| formula | space group | case | theory | remark | result |
|---|---|---|---|---|---|
| dissociation step *SiH3CH2CHCH2 → *CH2CHCH2 + *SiH3 on the (110) facet of CoSi2 terminated by both Co and Si | - | - | rev-vdW-DF2 | this method missed its lab check; the path may rise further; it probably has a faster way to split; only an estimate, as no saddle converged | energy barrier for the surface reaction from the adsorbed initial state 1.01 eV; transition-state energy relative to the gas-phase reactant -0.36 eV |
| reaction Al(EtCp)I2* → AlI2* + (EtCp)* on Al-terminated Ni2Al3(10-11) | - | - | optB88-vdW//rev-vdW-DF2 | the same calculation in rev-vdW-DF2 missed its lab check; an adsorbate's ring lies on the surface, and has nearly left its metal | energy barrier for the surface reaction from the adsorbed initial state 0.62 eV |
| MoCl5 adsorbed on the clean Pd(111) surface | - | coverage 0.95 × 10¹⁴ cm⁻², molecular state | vdW-DF2 | - | length of the shortest adsorbate-to-surface Mo-Pd bond 2.58 Å |
| bixbyite In2O3 | #206 | aluminum replacing indium neighboring aluminum replacing indium (AlIn–AlIn), charge +1, spin 1/2, on the In site with 6 O at a mean 2.18 Å and the In site with 6 O at a mean 2.19 Å, about C1 symmetry, nucleus: Al with 5 O at 1.84 to 1.95 Å, part of the defect, 2.85 Å from the atom with the most spin | DD-PBE0 on HSE06 geometries | - | e²qQ/h of ²⁷Al 6.36 MHz; spin-up minus spin-down electron count in the atom's Voronoi cell -0.001 electrons |
| fluorinated β-Ga2O3(010), with 2.9 terminal F and 8.7 bridging F per nm² | - | etch step *GaF2 + *O + HF(g) + H2O(g) → *GaF2-F + *O-H + H2O(g) (HF splitting its H-F bond over GaF2 and O, with H2O as the proton's relay), at a site with one Ga that starts bonded to F at 1.75, F at 1.99, O at 1.87, O at 1.87 and O at 2.05 Å, 1.37 nm² cell | HSE06-D3(BJ)//r²SCAN+rVV10 | not checked against measurements; a barrierless path may exist; a higher saddle may lie on the way; the surface is metastable, as it has a lower form | activation barrier relative to the adsorbed reactants 1.36 eV; transition-state energy relative to the separated reactants -1.06 eV; overall activation barrier including desorption (largest uphill energy difference from any state to a later one) 2.04 eV |
| H2F3⁻ pathway for Si–O cleavage of the SiO_xN_y model cluster Si(NH2)3-OSiH3 in water | - | 3 additional explicit water molecules, 1 M etchant, associative mechanism | LC-ωPBE-D3(BJ)/SMD//B3LYP-D4 | this method missed its lab check | Gibbs free energy of the reactant complex relative to the separated reactants at 25 °C -0.6 kJ/mol; free energy of TS1 (Si–F formation with H transfer) relative to the isolated reactants at 25 °C 21.7 kJ/mol; free-energy difference at 25 °C (first intermediate, an adduct, minus separated reactants) -40.8 kJ/mol; Gibbs energy ΔG at 25 °C of transition state 2 (2 hydrogen transfers) referenced to infinitely separated reactants -19.1 kJ/mol; Gibbs free energy of the second intermediate (adduct) relative to the separated reactants at 25 °C -48.8 kJ/mol; Gibbs free energy of TS3 (Si–O bond formation with H transfer) relative to the separated reactants at 25 °C -4.4 kJ/mol |
| hydroxylated alpha-phase Al2O3 (0001) with 15.3 × 10¹⁴ bridging OH groups per cm² | - | Cl atom (bonded to W; accepting an H bond from O) of intact adsorbed WOCl4, adsorption density 0.73 nm⁻² | r²SCAN ΔSCF on r²SCAN+rVV10 geometries | not checked against measurements; a bond of the surface opens | Cl 2p3/2 XPS chemical shift referenced to the Cl atom bonded to W in the free WOCl4 molecule -3.53 eV; Cl 2p3/2 binding-energy shift excluding final-state relaxation, relative to Cl bound to W in gaseous WOCl4 -2.77 eV; final-state effect on the Cl 2p3/2 core-electron binding energy shift from Cl bonded to W in gaseous WOCl4 -0.76 eV |
| hexagonal Pd2Si | #189 | germanium replacing palladium (GePd), lowest-energy inequivalent site, rich limits bounded by the elemental phases or spontaneous vacancy formation, competing compounds not considered | RPBE on r²SCAN geometries | not checked against measurements | Ge impurity formation energy in the Pd-rich limit, referenced to bulk Ge 1.68 eV; Ge impurity formation energy in the Si-rich limit, referenced to bulk Ge 0.69 eV |
| the gas-phase dissociation CrCp(NH2) → CrCp + NH2 | - | - | B2GP-PLYP-D3(BJ)//ωB97X-D3(BJ) | not checked against measurements | 0 K bond dissociation energy 3.65 eV |
| the reaction Al(N(CH3)2)3* → Al(N(CH3)2)2* + N(CH3)2* on Al/Cu-terminated θ-CuAl2(101) | - | - | rev-vdW-DF2 | this method missed its lab check | energy barrier for the surface reaction from the adsorbed initial state 0.47 eV; transition-state energy relative to the gas-phase reactant -1.93 eV |
| gaseous SiMe(SH) | - | name: methyl(sulfanyl)silicon | binary-encounter-Bethe (BEB) theory on G0W0 levels//ωB97X-D3(BJ) | this method missed its lab check | maximum total electron-impact ionization cross section 11.5 Å² |
| (110) surface of silicon with every outermost atom terminated by a single hydrogen atom | - | etch step (*Si)(*SiH)2SiCl + HF(g) → (*Si)(*SiH)SiClF + *SiH2 (HF breaking the Si-Si chain bond), 1.25 nm² supercell | r²SCAN+rVV10 | - | zero-point energy term ΔZPE in the reaction barrier from the adsorbed state -0.13 eV; ΔZPE (separated reactants → TS) -0.07 eV; zero-point energy correction to the adsorption energy prior to reaction 0.05 eV; ΔZPE of reaction, from isolated reactants to product 0.04 eV |
| amorphous InGaO_x (In/Ga = 1/5) | - | Ga atom (bonded to 5 O; 3.81 Å from the defect) at an O vacancy (charge +2; the missing O was bonded to 3 Ga; nearest metals Ga at 1.8 Å, Ga at 2.3 Å, Ga at 2.4 Å, Ga at 2.5 Å and In at 3.5 Å) | r2SCAN | such values missed their lab check; a learned potential made the glass | gallium-71 quadrupolar coupling C_Q 10.1 MHz; quadrupolar asymmetry parameter ηQ 0.60 |
| clean (010) face of orthorhombic NiSi (Pnma, shortest axis b) | - | C atom (bonded to H, C and Co, and to Si of the surface) of intact adsorbed dicobalt hexacarbonyl tert-butylacetylene, adsorption density 0.44 nm⁻² | r²SCAN ΔSCF on r²SCAN+rVV10 geometries | its lab check passed, but had no case like this; the thin slab distorts; the surface is metastable, as it has a lower form; partly dissociated, with a bond stretched by over 18%; a bond of the surface opens | EB(C 1s) (EF = 0, calibrated to one experimental line) 282.91 eV |
| reaction Rh(EtCp)(chd)* → Rh(cyclo[C(CHCH3)CHCHCHCH])(chd)* + H* on Rh(211) precovered with 7.9 NH per nm² | - | 1.78 nm² cell, chd: 1,3-cyclohexadiene | rev-vdW-DF2 | this method missed its lab check on clean surfaces' barriers; it binds differently on the clean surface | transition-state energy relative to that on the clean surface, both referenced to the gas phase 3.33 eV |
| cleavage of the Si–H bond in Si(SiH3)3-H (Si cluster model) by aqueous OH⁻ | - | 6 additional explicit water molecules, 1 M etchant, associative mechanism | r²SCAN-D4/SMD//B3LYP-D4 | this method missed its lab check; the change with temperature is unreliable | decadic logarithm of the Eyring–Polanyi rate per bond in s⁻¹ at 80 °C with etchant at 1 mol dm⁻³ 0.7 |
| zinc-blende ZnSe | - | K incorporated on the Zn sublattice | r²SCAN with HSE06 band edges + a polaron self-interaction correction | may be too deep; the host's gap may be too narrow; this method missed its lab check | E(−/0) - E_VBM 0.82 eV; E_CBM - E(−/0) 1.60 eV |
| clean (101) face of TiO2 in the anatase structure | - | surface Ti atom (bonded to 5 O, and to N of the adsorbate; 0.8 Å below the adsorbate-free surface's top heavy atom) beside intact adsorbed aniline, adsorption density 0.86 nm⁻² | r²SCAN+rVV10 | - | shortest Ti–O bond length 1.84 Å; longest Ti-O bond distance 2.04 Å; interatomic distance of the Ti-N bond (substrate to adsorbate) 2.34 Å |
| α-cristobalite SiO2(101) slab with 4.9 single Si–OH groups per square nanometer of surface | - | reaction O-GeCl3* + NH3 → O-GeCl2(NH2)* + HCl (co-reactant's ligand exchange; following O-H* + GeCl4 → O-GeCl3* + HCl; the grafted Ge is bonded to one O of the surface), 1.63 nm² surface cell | HSE06-D3(BJ)//r²SCAN+rVV10 | - | calculated thin-slab band gap including surface states before the reaction 6.45 eV; slab HOMO energy vs. vacuum before reaction -9.11 eV; energy of the slab's lowest unoccupied state relative to the vacuum level before reaction -2.66 eV; calculated energy gap of the thin slab including surface states at the reaction's saddle point 5.22 eV; calculated thin-slab Eg including surface states after reaction and desorption of any gaseous byproduct 6.72 eV; ε_HOMO of the product slab relative to the vacuum level after removal of any volatile product -8.63 eV |
| CH2OH adsorbed on the Mo(321) surface at an ethylbenzene precoverage of 1.2 nm⁻² | - | 1.67 nm² cell, PhEt: ethylbenzene | RPBE//rev-vdW-DF2 | the same calculation in rev-vdW-DF2 missed its lab check on clean surfaces; the clean surface's cell may differ in width | adsorption energy relative to that on the clean surface (positive = destabilized) 0.15 eV |
| aqueous GaCl2(H2O)-OGa(OH)2(H2O) + H2O2 reaction (Ga–O cleaved, etchant O–O bond preserved, Ga2O3 cluster model) | - | plus 3 explicit H2O, etchant conc. 1 M, route beginning with attachment of the incoming group to the metal | PBE0-D3(BJ)/SMD//B3LYP-D4 | this method missed its lab check; the metal has fewer neighbors than in many solids, so may react far more easily than its film; the metal may hold too few waters; ωB97M-V's barriers on metals are below measured ones; forms with a further bridge, which can be much lower, were left out | largest free energy barrier at 25 °C measured from the reactants or any preceding minimum 47.7 kJ/mol; decadic logarithm of the Eyring–Polanyi rate per bond in s⁻¹ at 25 °C with etchant at 1 mol dm⁻³ 4.4 |
| pristine InP (110) facet | - | surface In atom (bonded to 3 P, and to Cl of the adsorbate; 0.5 Å below the adsorbate-free surface's top heavy atom) beside intact adsorbed SiMe3Cl, adsorption density 0.68 nm⁻² | r²SCAN on r²SCAN+rVV10 geometries | - | Bader charge on In in the ground state 0.93 e; final-state partial charge on In from Bader analysis, including the charge of the core hole 1.08 e |
| nonpolar orthorhombic Pbcn polymorph of HfO2 at an Ti cation fraction of 6.25% | - | Hf30Ti2O64 SQS supercell, one configuration, matched to the polar phase's (001) plane at 0% biaxial strain, own lowest-energy orientation | r²SCAN+rVV10 | - | volume per cation site 36.52 Å3; in-plane film stress, averaged over the two in-plane directions (tensile > 0) 5.5 GPa |
| polar orthorhombic HfO2 | #29 | tantalum replacing hafnium neighboring yttrium replacing hafnium (TaHf–YHf), ground-state configuration in each charge state | HSE06 | the supercell may bias an open shell's anisotropy; not checked against measurements | thermodynamic transition level ε(+1/0) relative to the valence band maximum at a hydrostatic volumetric strain of -1.5% 0.444 eV; thermodynamic transition level ε(+1/0) relative to the valence band maximum at a hydrostatic volumetric strain of +1.5% 0.467 eV; (+1/0) charge transition level above the VBM at -2% biaxial strain in the (001) plane 0.449 eV; (+1/0) charge transition level above the VBM at +2% biaxial strain in the (001) plane 0.448 eV; (+1/0) charge transition level above the VBM at -1% strain under uniaxial stress along [100] 0.477 eV; (+1/0) charge transition level above the VBM at +1% strain under uniaxial stress along [100] 0.438 eV |
| polar orthorhombic (Pca21) Hf0.25Zr0.75O2 with Si on 3.12% of the cation sites | - | stress-free, one quasi-random Zr24Hf7SiO64 cell | r2SCAN | not checked against measurements | a 5.294 Å; cell length b 5.049 Å; lattice parameter c 5.075 Å |
| amorphous Si3N4 with 4.3 NH2 and 4.3 NH per nm² | - | etch step (*N)3Si(NH2) + HF(g) + HF(g) → (*N)3SiF + HF(g) + NH3(g) (HF replacing NH2, with a second HF as the proton's relay), at the Si that starts bonded to N at 1.72, N at 1.75, N at 1.77 and N at 1.77 Å, whose 1.72 Å bond breaks, 1.16 nm² cell | r²SCAN+rVV10 | this method missed its lab check on barriers; a higher saddle may lie on the way; its edge-sharing tetrahedra may be unusually reactive; one patch of a glass that a learned potential made; one site of one small amorphous model; the saddle covers only a later part of the step; the saddle covers only part of the step; the surface is metastable, as it has a lower form | reverse barrier from the adsorbed products 1.21 eV |
| hafnon (HfSiO4) | - | yttrium replacing hafnium neighboring hydrogen in an interstitial position (Y_{Hf}–H_{i}), charge -1, spin 1/2, about C1 symmetry, nucleus: Si with 4 O at 1.62 to 1.65 Å, 1.87 Å from the atom with the most spin | DD-PBE0 on HSE06 geometries | this charge is never the stable one | spin-up minus spin-down electron count in the atom's Voronoi cell 0.001 electrons |
| 4H-SiC | - | mercury replacing silicon (HgSi), 4H polytype, charge -1, spin 1/2, on the hexagonal site of Si, about C1 symmetry, nucleus: C with 4 Si at 1.88 to 1.89 Å, 2.87 Å from the atom with the most spin | r²SCAN on HSE06 geometries | - | spin-up minus spin-down electron count in the atom's Voronoi cell 0.070 electrons |
| the reaction CHC* → C2* + H* on Al-terminated NiAl(100) | - | - | RPBE//rev-vdW-DF2 | - | energy barrier for the surface reaction from the adsorbed initial state 1.26 eV |
| monoclinic ZrO2 | #14 | carbon replacing oxygen neighboring strontium replacing zirconium (CO–SrZr), charge -1, spin 1/2, on the O site with 3 Zr at a mean 2.09 Å, about C1 symmetry, nucleus: O with 1 C at 1.44 Å and 3 Zr at 2.22 to 2.25 Å, 1.44 Å from the atom with the most spin | DD-PBE0 on HSE06 geometries | - | isotropic hyperfine parameter a for ¹⁷O -8.96 MHz; axial component of the ¹⁷O hyperfine tensor, (A∥ − A_iso)/2 -12.1 MHz; quadrupolar coupling constant χ of oxygen-17 -6.80 MHz; spin-up minus spin-down electron count in the atom's Voronoi cell 0.075 electrons |
| amorphous In-Ga-Zn oxide (In:Ga:Zn = 3:2:1) | - | Ga atom (bonded to 5 O at 1.87 to 2.01 Å), defect-free, quenched sample 8 | r²SCAN with semicore states | such values missed their lab check; a learned potential made the glass | gallium-71 quadrupolar coupling C_Q -8.2 MHz |
| CH3I adsorbed on the Pt (111) facet | - | - | rev-vdW-DF2 | this method missed its lab check | energy of adsorption (negative = exothermic) -1.06 eV; formation energy taking CH4(g), HI(g) and H2(g) as reference states -0.40 eV |